Computed values

According to PBE0-D3(BJ)//ωB97X-D3(BJ), the gas-phase dissociative electron attachment e⁻ + CH2BrI → CH2I + Br⁻ (remark: not checked against measurements) has a thermochemical threshold at 0 K of -0.55 eV.
According to ωB97M-V//ωB97X-D3(BJ), the dissociation of gaseous CH3Cl⁺ into CH3 and Cl⁺ (remark: not checked against measurements) has an E_diss at 0 K of 5.46 eV.
At the PBEsol (partly with r2SCAN force constants) + T-matrix and Boltzmann transport level, Sn substituting for Ge in zincblende GeSi (F-43m) (ordered structure, neutral charge state, defect concentration 1×10²⁰ cm⁻³) (remark: the same calculation in r2SCAN missed its lab check; the real, disordered material conducts heat much less well) shows a mode-averaged phonon scattering rate at 0.5 THz due solely to defect-induced mass disorder of 0.0050 ns⁻¹, a mode-averaged phonon scattering rate at 1 THz due solely to defect-induced mass disorder of 0.097 ns⁻¹, a mode-averaged phonon scattering rate at 1.5 THz due solely to defect-induced mass disorder of 0.75 ns⁻¹, a mode-averaged phonon scattering rate at 2 THz due solely to defect-induced mass disorder of 7.2 ns⁻¹, a mode-averaged phonon scattering rate at 3 THz due solely to defect-induced mass disorder of 21 ns⁻¹ and a mode-averaged phonon scattering rate at 4 THz due solely to defect-induced mass disorder of 16 ns⁻¹.
According to r2SCAN on r2SCAN+rVV10 geometries, a Si atom (in SiH; bonded to H, and to 2 Ru of the surface) of reacted SiH2 (split into SiH (on Ru) and H (on Ru)) on bare RuAl(110) (coverage 1.00 per nm²) (remark: other products may be lower) has a ground-state partial charge on Si from Bader analysis of 1.07 e, a Si Bader charge (core-hole state, incl. hole charge) of -0.08 e and an adsorbate Bader electron gain in the core-hole state (overstates charge transfer) of 1.80.
According to scalar-relativistic r2SCAN, an isolated C⁰–Ge⁰ atom pair (zero of energy at infinitely separated atoms, lowest electronic state obtained) (remark: not checked against measurements) has an E_int at R = 0.125 Å of 9193.7 eV, an E_int at R = 0.15 Å of 6629.5 eV, an E_int at R = 0.2 Å of 3760.6 eV, an E_int at R = 0.25 Å of 2346.2 eV, an E_int at R = 0.3 Å of 1579.9 eV and an E_int at R = 0.35 Å of 1113.8 eV.
According to ωB97X-D3(BJ), gaseous CHFCl2 (name: dichlorofluoromethane) has a d(C–H) of 1.087 Å, a d(C–F) of 1.350 Å, a central atom–ligand distance d(C–Cl) of 1.758 Å, a bond angle ∠(Cl–C–Cl) of 111 deg, an angle between the C–Cl and C–F bonds of 109 deg and an angle between the C–Cl and C–H bonds of 109 deg.
At the PBEsol level, Ag on Mo's site next to a vacancy of Mo in Mo (Im-3m) (in the lowest form on its migration path) (remark: this method missed its lab check) shows a lowest principal value of the force dipole tensor (positive when it dilates the crystal) of -11.9 eV, a median of the three elastic dipole tensor eigenvalues (positive when the crystal tends to expand) of -7.7 eV and a highest principal component of the elastic dipole tensor, P_max (positive for expansion of the host) of -7.7 eV.
At the transition-state theory on rev-vdW-DF2//r2SCAN+rVV10 level, ethanol adsorbed on TiN(111), with a full layer of O in the places of the next N, and H on one O in three (0.93 nm² cell) (remark: not checked against measurements) shows an Arrhenius parameter E_a of molecular desorption at 250 °C of 0.65 eV, a log10[k_des,mol (s⁻¹)] at 150 °C of 9.0, a log10[k_des,mol (s⁻¹)] at 250 °C of 10.5, a log10[k_des,mol (s⁻¹)] at 350 °C of 11.5 and a log10[k_des,mol (s⁻¹)] at 450 °C of 12.2.
According to r2SCAN+rVV10, SiH3(NMe2) adsorbed on bare In0.5Ga0.5As(110) (molecularly adsorbed at 0.69 per nm²) (remark: the alloy is an ordered stand-in) has a Bader net charge on the adsorbed molecule or its fragments of 0.04 e and a vacuum level shift upon adsorption of -0.65 eV.
At the r2SCAN+rVV10 level, polar orthorhombic (Pca21) ZrO2 with Co on 6.25% of the cation sites and compensating vacancies on 3.12% of the O sites (stress-free, one quasi-random Zr30Co2O62 cell, uniform polarization reversal with oxygen crossing the cation planes, through Pbcm) (remark: this method missed its lab check; real films switch at far lower fields) shows a forward intrinsic coercive field (maximum-slope estimate from the switching path) of 13.2 MV/cm and an intrinsic coercive field from the maximum slope of the switching path, backward of 13.1 MV/cm.
At the scalar-relativistic r2SCAN level, an isolated pair of neutral Ti and Pb atoms (lowest electronic state found) shows an energy difference ΔE between the second-lowest and lowest electronic configurations found at a separation of 1.8 Å of 0.33 eV, an energy difference ΔE between the second-lowest and lowest electronic configurations found at a separation of 2 Å of 0.03 eV, an energy difference ΔE between the second-lowest and lowest electronic configurations found at a separation of 2.2 Å of 0.03 eV and an energy difference ΔE between the second-lowest and lowest electronic configurations found at a separation of 2.4 Å of 0.18 eV.
At the r2SCAN+rVV10 level, Pca2₁ HfO2 with 6.25% Ti on the cation sites (unstressed, disorder represented by a single Hf30Ti2O64 quasirandom cell) shows a Z*(Ti), mean of 5.18 e, a Z*(Hf), mean of 5.23 e and a Z*(O), mean of -2.61 e.
According to PBE0-D3(BJ)//ωB97X-D3(BJ), the gas-phase dissociation GeCl2(OiPr) → GeCl(OiPr) + Cl (remark: not checked against measurements) has a bond dissociation energy (BDE) at 0 K of 1.96 eV.
According to RPBE + defect scattering theory, Ge substituting for Co in cubic CoSi (P213) (remark: not checked against measurements; only the initial slope, as a whole at.% may add far less; may not be converged with the cell's size) has a residual resistivity per atomic percent in the dilute limit of 2150 μΩ cm per at.%.
According to transition-state theory on ωB97M-V//r2SCAN+rVV10, the reaction OH* + tBuCOOH → O2CtBu* + H2O (tBuCOOH = pivalic acid) on amorphous HfO2 with 6.7 OH/nm² (A = 1.19 nm², P = 10 Pa) (remark: r2SCAN+rVV10 missed its lab check on sticking probabilities; an upper limit; no saddle was found; one patch of a glass that a learned potential made; with estimated vibrations) has a base-10 logarithm of the reactive sticking coefficient, 250 °C of 0.0.
At the ωB97M-V//ωB97X-D3(BJ) level, the gas-phase dissociation AlCl3(NHMe2)⁻ → AlCl3⁻ + HNMe2 (remark: not checked against measurements; the ion is at best metastable; a dipole-bound anion wouldn't show in this basis) shows an E_diss at 0 K of 0.25 eV.
At the PBE0-D3(BJ) level, gaseous SnEt4 shows a coordination bond length Sn-C, central atom to ligand of 2.161 Å, an IAO atomic charge at the Sn centre of 1.11 e and an atoms-in-molecules (AIM) charge of the central Sn atom of 1.55 e.
At the PBE0-D3(BJ)//ωB97X-D3(BJ) level, the gas-phase dissociation Ru(CO)4(CNMe) → Ru(CO)4 + CNMe (CNMe: methyl isocyanide) (remark: not checked against measurements) shows a bond dissociation energy (BDE) at 0 K of 1.71 eV.
At the r2SCAN+rVV10 level, an MFM capacitor at V = 0 (film: Pca21 Hf0.5Zr0.5O2 (001), both electrodes: Al (111)) (8 cation planes thick, ordered alloy, fcc Al strained to fit the film, abrupt single-domain model, polarization counted from cubic fluorite, at the interface that the polarization points toward) (remark: not checked against measurements; the electrode is strained by up to 6.9%) shows a distance between the film's outermost cation plane and the first electrode plane of 2.45 Å, a buckling of the first electrode layer of 0.19 Å, a QTAIM charge per unit area on the closer half of the electrode of 1.52 e/nm², an average Bader charge of the film's outermost O atoms of -1.47 e and a maximum protrusion of film oxygen beyond the film's outermost cations of 0.48 Å.
According to LAK on r2SCAN geometries, an In atom (bonded to 5 O; to 6 O without the defect; 2.38 Å from the defect) at an O vacancy (charge +2; the missing O was bonded to 2 In, 1 Ga and 1 Zn; nearest metals Ga at 1.7 Å, Zn at 2.1 Å, In at 2.4 Å, In at 2.5 Å and In at 3.5 Å) in a-In–Ga–Zn–O with cation ratio In:Ga:Zn = 2:3:1 (remark: such values missed their lab check, which had only other elements; a learned potential made the glass; includes a lasting rearrangement of the glass) has a C_Q (e²qQ/h) of ¹¹⁵In of -302 MHz.
At the RPBE on r2SCAN+rVV10 geometries level, one W atom on free-standing monolayer 1H-MoS2 with a 21.8° tilt boundary of pentagons and heptagons, with Mo-Mo bonds (remark: the same calculation in r2SCAN+rVV10 missed its lab check) shows a binding strength at the deepest site, measured from the isolated atom (positive if bound) of 5.53 eV, an energy of the transition state for crossing the sheet, with the free atom as zero of -5.02 eV, an energy of the lowest-energy site referenced to the adatom on the pristine sheet of -4.23 eV and an energy of the penetration transition state referenced to the adatom on the pristine sheet of -3.71 eV.
At the HSE06 level, the Si self-interstitial in beta-Si3N4 (P63/m) (energetically preferred configuration in each charge state) (remark: the spin is unsure; the supercell may bias an open shell's anisotropy; not checked against measurements) shows a Fermi level above E_V at which the stable charge state changes between +1 and 0, for a hydrostatic volume change of -1.5% of 3.614 eV, a Fermi level above E_V at which the stable charge state changes between +1 and 0, for a hydrostatic volume change of +1.5% of 3.569 eV, a CTL (+1/0) referenced to the valence band edge, -2% in-plane biaxial strain on (001) of 3.460 eV, a CTL (+1/0) referenced to the valence band edge, +2% in-plane biaxial strain on (001) of 3.689 eV, a CTL (+1/0) from the valence band edge at -1% strain, [100] uniaxial loading, most favourable orientation of 3.473 eV and a CTL (+1/0) from the valence band edge at +1% strain, [100] uniaxial loading, most favourable orientation of 3.511 eV.
According to HSE06, Sb on B's site in cubic BAs (F-43m) (charge +2) (remark: from a small supercell, whose images affect the defect strongly) has a Sb-As bond length (4 nearest As atoms) of 2.44 Å and a k_stretch(Sb–As) for the 4 nearest As atoms of 13.8 eV/Å².
According to harmonic transition-state theory on r2SCAN+rVV10//rev-vdW-DF2, the reaction CH2CO* → CH2* + CO* on Ir(211) (remark: the same calculation in rev-vdW-DF2 missed its lab check on barriers; the saddle is mainly another motion than the bond's breaking) has a log10 k_fwd (s⁻¹) at 200 °C of 12.6, a log10 k_fwd (s⁻¹) at 300 °C of 12.6, a log10 k_fwd (s⁻¹) at 400 °C of 12.6, a log10 of the reverse rate coefficient in s⁻¹ per surface site at 300 °C, for unit coverages of the reacting species of -0.7 and a log10 of the reaction probability per incident gas molecule at 300 °C of 0.0.
According to r2SCAN+rVV10//rev-vdW-DF2, the reaction CH2NH2* → CHNH2* + H* on Si-terminated ZrSi2(021) (axes c < a < b) (remark: the same calculation in rev-vdW-DF2 missed its lab check) has an activation barrier relative to the adsorbed reactant of 1.34 eV.
At the HSE06 level, Te on Si's site in diamond cubic Si (Fd-3m) (charge +1, spin 1/2, about Td symmetry, nucleus: Si with 3 Si at 2.34 Å and 1 Te at 2.65 Å, with the most spin, mean of 4 alike) (remark: probably depends on the cell's size; sensitive to the k-mesh; the isotropic part lacks core polarization) shows a smallest-magnitude principal value of the ²⁹Si hyperfine tensor of -0.71 MHz, a ²⁹Si principal hyperfine coupling constant (intermediate in magnitude) of -0.71 MHz and a largest-magnitude principal value of the ²⁹Si hyperfine tensor of -29.0 MHz.
According to RPBE on r2SCAN+rVV10 geometries, one Mo atom on free-standing monolayer 1T-SnS2 with one S vacancy in the upper face (remark: the same calculation in r2SCAN+rVV10 missed its lab check; may not be converged; the highest hop lies on one face, not in the crossing) has an energy of the transition state for crossing the sheet, with the free atom as zero of -2.83 eV and an energy of the penetration transition state referenced to the adatom on the pristine sheet of 0.83 eV.
At the ωB97M-V//ωB97X-D3(BJ) level, the gas-phase ion-pair formation e⁻ + Mo(MeCp)(CO)(NO) → Mo(MeCp)(CO)⁺ + NO⁻ + e⁻ (remark: not checked against measurements) shows a thermochemical threshold at 0 K of 9.13 eV.
According to PBEsol + SOC + Landauer transport, the hcp Re(0001)/fcc Cu(111) interface (sequence from the lowest layer up, 13:16 near-coincidence of surface cells, strains within 0.8%, 14° rotation between one crystal's close-packed rows and the next's) (remark: the same calculation in r2SCAN missed its lab check; an idealized interface) has an area-normalized resistance of 1.69 fΩ m², a R̄ (incident from bottom Re) of 63.3 %, an average electron reflection coefficient, incident from the top Cu of 65.8 % and a G/A (Landauer) of 0.3810 ×10¹⁵ S/m².
At the PBEsol on r2SCAN+rVV10 geometries level, a free-standing Hf0.5Zr0.5O2 slab (parent phase: polar orthorhombic Pca21, orientation: (010), cation layers: 6) (polar axis along c, alternating Hf and Zr planes, 2 HF adsorbed per 27 Å² surface cell on each side) (remark: not checked against measurements) shows an E_surf (mean of both faces, relative to the crystal and free HF at 0 K) of -0.9 J/m², an energy with respect to the bulk monoclinic (P21/c) phase and isolated HF at 0 K of -182.1 meV per cation, a bulk energy of the parent phase with respect to monoclinic P21/c bulk of 55.2 meV per cation and a ΔE_ads per HF vs. the bare slab (exothermic if negative) of -2.208 eV.
At the r2SCAN on r2SCAN+rVV10 geometries level, intact adsorbed HfCp(NMe2)3 on bare (001) surface of C54-TiSi2 (coverage = 0.64/nm2) (remark: the thin slab distorts; the surface is metastable, as it has a lower form; partly dissociated, with a bond stretched by over 18%) shows a WF after adsorption of 3.35 eV.
According to PBE0-D3(BJ)//ωB97X-D3(BJ), the CH3CH⁻ + F dissociation channel of electron attachment to an isolated CH3CHF molecule (parent molecule: 1-fluoroethyl radical) (remark: not checked against measurements) has a thermochemical threshold at 0 K of 4.94 eV.